Calculated properties

1. polar o-HfO2 with 6.25% of the cations replaced by La and 1.56% of the O sites left vacant as compensation, (001) epitaxial film, biaxial strain of 0%, alloy modelled by one Hf30La2O63 SQS, spatially uniform switching by oxygen transit through the metal planes, via Pbcm: LDA (remark: not checked against measurements) switching barrier Eb 152.9 meV per formula unit, ΔE between final and initial polarization states, E_final − E_initial, with dopants kept on their original sites 4.8 meV per formula unit, c-axis spontaneous polarization, half the polarization change on switching 66.3 μC/cm²
2. aqueous-phase Ta–N bond scission by F⁻ in the model cluster TaO(OH)2-NHTaO(OH)2 for the oxidised surface of tantalum nitride, with 3 extra explicit water molecules and 1 M etchant, route where the new group first attaches to the metal: r²SCAN-D4/SMD//B3LYP-D4 (remark: this method missed its lab check; includes the metal's uptake of water; the metal may hold too few waters; forms with a further bridge, which can be much lower, were left out) Gibbs energy change ΔG for forming the prereaction complex from the separated reactants at 25 °C -94.8 kJ/mol, free energy of the Ta–F bond-forming transition state TS1 relative to the isolated reactants at 25 °C -82.7 kJ/mol, Gibbs energy with respect to the infinitely separated reactants of the intermediate with the bond intact and a new group other than water coordinated to the metal at 25 °C -148.0 kJ/mol, relative free energy of TS2 at 25 °C (Ta-N cleavage, separated reactants taken as zero) -112.4 kJ/mol, relative Gibbs energy of the post-reaction complex (25 °C, separated reactants as zero) -189.2 kJ/mol
3. crystalline LaCl3 [P63/m], etch reaction LaCl3(s) + HCOOH(g) → LaCl2(HCOO)(g) + HCl(g): HSE06-D3(BJ)//r²SCAN+rVV10 (remark: only r2SCAN+rVV10 has a lab check's verdict) overall energy of reaction per atom etched 3.46 eV
4. reaction 2 Ni(EtCp)2(g) + 3 Al(CH3)3(g) → Ni2Al3(s) + 4 cyclo[C(CHCH3)CHCHCHCH](g) + 5/4 C2H4(g) + 13/2 CH4(g): RPBE//rev-vdW-DF2 (remark: this method missed its lab check, putting depositions too far uphill) electronic energy change of the reaction, ΔE -4.15 eV, thermodynamic driving force as ΔG of reaction at 200 °C, each gas at 1 bar -7.88 eV, thermodynamic driving force as ΔG of reaction at 300 °C, each gas at 1 bar -8.61 eV, thermodynamic driving force as ΔG of reaction at 400 °C, each gas at 1 bar -9.32 eV
5. amorphous InGaZnO4, Ga atom (with a share of the trapped electrons; neighbours O at 1.87, 1.89 and 1.90 Å; nearest metal Zn at 2.63 Å; 1.89 Å from the defect) at an O vacancy holding one H (charge -1; as H on metal; the missing O was bonded to 1 Ga and 3 Zn; nearest metals Zn at 1.6 Å, Zn at 1.8 Å, Ga at 1.9 Å, Zn at 2.0 Å and In at 3.4 Å): HSE06 ΔSCF on r²SCAN geometries (remark: not checked against measurements; a learned potential made the glass; metals trap two of the electrons, and in HSE06 such forms are almost never as stable as charge +1; without the cell's charged background, about 0.2 eV higher per unit of positive charge) gallium 2p core-level binding energy minus its mean value in the film without defects -0.49 eV
6. h-BN [P63/mmc], C on B's site next to Mg on B's site, at the measured lattice, charge +1, spin 1/2, about C1 symmetry, nucleus: N with 3 B at 1.45 to 1.46 Å, 2.41 Å from the atom with the most spin: DD-PBE0 on HSE06 geometries isotropic part of the nitrogen-14 hyperfine tensor 7.51 MHz, ¹⁴N dipolar HFCC A_dip (A∥ = A_iso + 2A_dip) 2.36 MHz, N↑ − N↓ in the atom's Voronoi cell 0.037 electrons
7. non-crystalline In-Zn oxide of metal composition In:Zn = 1:3, O atom (bonded to 1 In and 4 Zn; 3.63 Å from the defect) at interstitial H (charge -1; as H on metal; nearest metals Zn at 1.6 Å, Zn at 1.9 Å, In at 2.2 Å, Zn at 3.0 Å and Zn at 3.1 Å): LAK on r²SCAN geometries (remark: such values missed their lab check; a learned potential made the glass; usually not the lowest form at this charge) ¹⁷O quadrupolar coupling constant C_Q 2.06 MHz
8. diffusion of the interstitial N along the (101) twin boundary in MnP-type NiSi: RPBE (remark: not checked against measurements; a path might leave an antisite behind; some host atoms leave their sites in the lowest form) [010] migration barrier 1.43 eV, lowest activation energy for migration along the boundary minus that in the bulk 0.69 eV, migration barrier in the easiest direction minus the bulk's, plus the segregation energy -0.79 eV
9. PH3 on the Si(100)-(2×1):Br surface, one Br on every dimer atom, molecularly adsorbed at 0.85 per nm²: RPBE-D3//r²SCAN+rVV10 (remark: not checked against measurements) electronic adsorption energy ΔE_ads, exothermic negative -0.17 eV
10. a single Mg adatom on bare InAs(110): transition-state theory on HSE06//r²SCAN+rVV10 with r²SCAN+rVV10's prefactor (remark: the same calculation in r2SCAN+rVV10 missed its lab check on barriers; the adatom is metastable, as it's lower once it enters or rearranges the surface) rate constant k_hop(25 °C) per path, easiest direction 2.6 s⁻¹, rate constant k_hop(100 °C) per path, easiest direction 780 s⁻¹, rate constant k_hop(250 °C) per path, easiest direction 520000 s⁻¹, rate constant k_hop(400 °C) per path, easiest direction 1.9e+07 s⁻¹
11. clean MgO(100), reaction MgCl2(THF)2* + 2 H* (on O) → Mg vacancy holding 2 H + MgCl2(THF)2(g) at a top Mg atom (originally bonded to 5 O), 1.41 nm^2 surface supercell: rev-vdW-DF2//r²SCAN+rVV10 (remark: not checked against measurements; a state may be metastable) desorption energy (E_des) of the etch product 2.00 eV
12. clean AlN(10-10) surface, ordered monolayer of the phosphonic acid C12H24F3O3P (R-PO(OH)2 → RPO3H* + H*, R = 12,12,12-trifluorododecyl, H* on a surface anion): rev-vdW-DF2 (remark: not checked against measurements; a small difference, which magnifies errors; at one density or more, protons moved, so the layer isn't quite the equation's product) reaction energy per additional molecule as coverage goes from 2.59 to 3.24 nm⁻² (negative if favourable) -8.2 eV
13. polar orthorhombic (Pca21) Hf0.5Zr0.5O2 with Mg on 6.25% of the cation sites and W on 6.25% of the cation sites, stress-free, one quasi-random Hf14Zr14Mg2W2O64 cell, uniform polarization reversal with the polar and spacer layers swapping roles: LDA (remark: not checked against measurements; the band's highest image may be no saddle; another path to the same state is lower) switching barrier Eb 113.5 meV per formula unit
14. non-crystalline In-Ga oxide of metal composition In:Ga = 1:2, In atom (bonded to 6 O at 2.10 to 2.36 Å), defect-free, melt-quenched sample 7: r²SCAN with semicore states (remark: such values missed their lab check, which had only other elements; a learned potential made the glass) ¹¹⁵In C_Q 283 MHz
15. the reaction HCHO* → HCO* + H* on Ru(0001) precovered with 9.8 CO per nm², 1.02 nm² cell: RPBE//rev-vdW-DF2 (remark: not checked against measurements) ΔrE for separately adsorbed species -0.14 eV
16. bare Cu(111), C atom (bonded to 3 H and C) of intact adsorbed AlH3(NEtMe2), coverage 1.14 per nm²: PBEsol ΔSCF on r²SCAN+rVV10 geometries (remark: not checked against measurements; at best metastable, as a reacted form is lower; the hole is probably overscreened in this small cell; a charge-transfer final state, so the main line may lie higher) core-level C 1s binding-energy shift (relative to C bonded to 3 H and C in gaseous AlH3(NEtMe2), after adding the adsorbate-free surface's work function) -0.14 eV
17. CH3CH2CH2CH2* → CH3CH2CH2CH* + H* on Rh(100): harmonic transition-state theory on rev-vdW-DF2 (remark: this method missed its lab check on barriers) log10(k1/s⁻¹), forward step, T = 200 °C 10.7, log10(k1/s⁻¹), forward step, T = 300 °C 11.1, log10(k1/s⁻¹), forward step, T = 400 °C 11.4, log10 of the backward rate constant in site⁻¹ s⁻¹ at 300 °C and unit coverages 7.5
18. Si4O5N2 on Si(001), N dangling bond (backed by two Si) with S in place of the N (charge 0; 4.0 Å into the amorphous Si4O5N2 from the interface; nearest its centre are S at 0.0 Å, Si at 2.1 Å and Si at 2.1 Å) in a stack: PBEsol on HSE06 geometries (remark: atoms' shifts narrowly missed their lab check; one small model of the interface) average initial-state Si 2p BE shift due to the defect for 2 atoms 2.1 Å from its center 0.23 eV, defect-induced O 1s BE shift in the initial-state approximation (one atom, 2.9 Å from the defect center) -0.02 eV, defect-induced O 1s BE shift in the initial-state approximation (one atom, 3.0 Å from the defect center) 0.14 eV, defect-induced N 1s BE shift in the initial-state approximation (one atom, 3.1 Å from the defect center) -0.06 eV, initial-state O 1s BE shift due to the defect for the atom with the lower of 2 distinct values 3.1 Å from its center -0.15 eV, change in O 1s binding energy on introducing the defect (initial-state model, single atom, higher in value of 2 kinds of site 3.1 Å from the defect centre) 0.16 eV
19. Re [P63/mmc], F trapped at a vacancy, vacancies in equilibrium, under 1 bar of F2, if no compound forms: PBEsol on rescaled r²SCAN geometries (remark: not checked against measurements) log10 of the fluorine solubility (atoms per host atom) at 100 °C -30.5, log10 of the fluorine solubility (atoms per host atom) at 400 °C -18.7, log10 of the fluorine solubility (atoms per host atom) at 800 °C -13.2
20. the reaction MoOCl3* → MoOCl2* + Cl* on Mo(110) precovered with 10.7 NH per nm², 1.12 nm² cell: harmonic transition-state theory on RPBE//rev-vdW-DF2 (remark: the layer rearranges into a higher form than its reference, and a lower one may exist; may be too fast, as any rise to the separated fragments isn't counted) base-10 logarithm of the reaction probability per incident gas molecule at 300 °C, if not blocked by the layer -6.2
21. chlorinated rutile TiO2(110), with 2.6 terminal Cl and 2.6 bridging Cl per nm², Br atom (bonded to Ti of the surface; accepting an H bond from O) of reacted HBr (split into Br (on Ti) and H (on O)), adsorbed at a surface density of 0.87 × 10¹⁴ per cm²: PBEsol ΔSCF on r²SCAN+rVV10 geometries (remark: its lab check passed, but had no case like this; other products may be lower) Br 3d5/2 binding energy (referenced to the vacuum level of the adsorbate-free surface, calibrated to one measured line) 74.40 eV
22. non-crystalline In-Zn oxide of metal composition In:Zn = 5:1, O atom (neighbours Zn at 1.91 Å (which has 4 O), In at 2.11 Å (6 O), In at 2.15 Å (6 O)), quenched structure 5 without defects, reorganized into a lower-energy form, spectrum broadened by 1 eV, energy scale aligned using the measured ZnO peak: LAK with a full core hole on r²SCAN geometries (remark: such values missed their lab check; a learned potential made the glass) onset energy of the oxygen K-edge NEXAFS spectrum at the 0.25 Mb level 531.65 eV, center of gravity of the O K-edge absorption from 528 to 548 eV 538.17 eV, oxygen K-edge absorption peak energy (1st of 3 peaks) 533.5 eV, O K-edge photoabsorption peak location (no. 2 of 3) 537.5 eV, hν at O K-edge XAS peak 3 of 3 545.1 eV
23. substitutional Al on the Si site near the interface of SiO2 on the polar faces of Al0.25Ga0.75N, 1.9 Å from the N-face Al0.25Ga0.75N (000-1) interface (interface 2) into the amorphous SiO2, bonded to 1 N + 3 O: TASK (remark: one site in one model; the same calculation in HSE06 missed its lab check) energy of the 0/-1 transition level relative to the valence-band edge of Al0.25Ga0.75N 0.90 eV
24. hydroxylated α-cristobalite SiO2(101) (single silanols, 4.9 OH/nm²), reaction O-Ge(OEt)3* + H2O → O-Ge(OH)(OEt)2* + EtOH (co-reactant's ligand exchange; following O-H* + Ge(OEt)4 → O-Ge(OEt)3* + EtOH; the grafted Ge is bonded to one O of the surface), slab area 1.63 nm² per cell: transition-state theory on HSE06-D3(BJ)//r²SCAN+rVV10 (remark: r2SCAN+rVV10 missed its lab check on barriers; a higher saddle may lie on the way; the products lie above the transition state) log10 of the pseudo-first-order rate constant (s⁻¹) for reaction of a free site with the gas at 1 Torr and 100 °C -2.5, log10 of the pseudo-first-order rate constant (s⁻¹) for reaction of a free site with the gas at 1 Torr and 200 °C -1.9, log10 of the pseudo-first-order rate constant (s⁻¹) for reaction of a free site with the gas at 1 Torr and 300 °C -1.4, log10 of the pseudo-first-order rate constant (s⁻¹) for reaction of a free site with the gas at 1 Torr and 400 °C -1.1, common logarithm of the rate coefficient in s⁻¹ for reaction from the adsorbed state at T = 100 °C -0.4, common logarithm of the rate coefficient in s⁻¹ for reaction from the adsorbed state at T = 200 °C 2.1
25. HF-covered rutile GeO2(110) (8.4 HF/nm², initially bare), removal of one surface atom as GeF4(g), 1.07 nm^2 surface supercell: RPBE//r²SCAN+rVV10 (remark: not checked against measurements; an upper bound; sensitive to the slab's thickness) E_rem, lowest value among the sites found, any ligands sourced from the surface 0.67 eV
26. gaseous TeBr(NH2), name: amidobromotellurium: G0W0@ωB97X-D3(BJ)//ωB97X-D3(BJ) (remark: not checked against measurements) binding energy of occupied level 2, counted from the highest, with levels of like energy grouped 10.3 eV, binding energy of occupied level 3, counted from the highest, with levels of like energy grouped 10.8 eV, binding energy of occupied level 4, counted from the highest, with levels of like energy grouped 11.1 eV, binding energy of occupied level 5, counted from the highest, with levels of like energy grouped 12.2 eV, binding energy of occupied level 6, counted from the highest, with levels of like energy grouped 14.2 eV, binding energy of occupied level 7, counted from the highest, with levels of like energy grouped 17.3 eV
27. monoclinic HfO2(001) on amorphous SiO2, Hf atom (bonded to 5 O at 1.94 to 2.35 Å; 1.9 Å from the defect's centre; 1.3 Å into the monoclinic HfO2 from the interface) at an O vacancy (charge -1; spin moment 1 μB; 2.5 Å into the monoclinic HfO2 from the interface) in a stack: PBEsol ΔSCF on HSE06 geometries (remark: atoms' shifts narrowly missed their lab check; one small model of the interface; the mean of any spin-split line; the frozen core made Hf's shifts 21% too large in test molecules) Hf 4f core-level shift relative to the mean binding energy inside the defect-free monoclinic HfO2 -1.57 eV
28. Si0.5Ge0.5(100) with OH and H coadsorbed at the Si and Ge sites, respectively, of every dimer, on alternate sides of the row, C atom (in C2H5; bonded to 2 H and C, and to Si of the surface) of reacted AlEt3 (split into C4H11AlO (with OH from the slab, with no bond to the surface) and C2H5 (on Si)), adsorbed at a surface density of 0.82 × 10¹⁴ per cm²: r²SCAN ΔSCF on r²SCAN+rVV10 geometries (remark: not checked against measurements; one random arrangement of the alloy; other products may be lower) C 1s binding energy shift relative to C bonded to 2 H, C and Al in gas-phase triethylaluminum -0.59 eV, initial-state core-level binding-energy shift of C 1s relative to C bonded to 2 H, C and Al in TEAl gas 1.33 eV, core-hole screening contribution to the C 1s BE shift, referenced to C bonded to 2 H, C and Al in gaseous Al(C2H5)3 -1.92 eV
29. C2H5(ads) → CH3CH(ads) + H(ads) on RuAl(110) with mixed Al/Ru termination: r²SCAN+rVV10//rev-vdW-DF2 (remark: not checked against measurements; the slab's lower magnetic state isn't used) ΔrE for separately adsorbed species -0.40 eV
30. ordered In0.25Al0.75As [P-43m], interstitial F atom (F_i), chemically ordered alloy, growth conditions giving the lowest formation energy, Δμ(F) = -4.75 eV with respect to elemental F: r²SCAN with HSE06 band edges (remark: a lower state may be missing; not checked against measurements) formation energy (charge +1, Fermi level at VBM) 2.21 eV, formation energy (charge -1, Fermi level at VBM) 2.70 eV, defect formation energy E^f for a mid-gap Fermi level 1.62 eV
31. V_C near the nitrided SiO2/4H-SiC interface on the polar faces, 3.8 Å into the 4H-SiC from interface 1, the Si face, (0001), of 4H-SiC against nitrided SiO2, at a site bonded to 4 Si: HSE (remark: one site in one model; this method missed its lab check) optical charge-transition level from charge +1 to 0, relative to the 4H-SiC VBM 2.25 eV, reorganization energy in the final charge state, q = +1 → 0 0.67 eV, optical charge-transition level from charge 0 to +1, relative to the 4H-SiC VBM 0.85 eV, reorganization energy in the final charge state, q = 0 → +1 0.73 eV, 1D configuration coordinate offset ΔQ, charge states +1/0 2.5 amu^½ Å
32. a-InGaZnO (In:Ga:Zn = 1:4:1), O atom (bonded to 3 Ga; 3.29 Å from the defect) at interstitial H (charge +1; as a hydroxyl; nearest metals Ga at 2.5 Å, Ga at 2.5 Å, Ga at 2.8 Å, Ga at 2.8 Å and In at 3.0 Å): HSE06 on r²SCAN geometries (remark: such values missed their lab check; a learned potential made the glass) ¹⁷O quadrupolar coupling constant C_Q 5.63 MHz